Ba3N4 in C2, no. 5 / r2SCAN meta-GGA / net magnetic moment 0.05 μB/atom
iridarsenite (As2Ir) / r2SCAN meta-GGA (remark: without LO-TO splitting) / highest zone-center phonon frequency 318 cm-1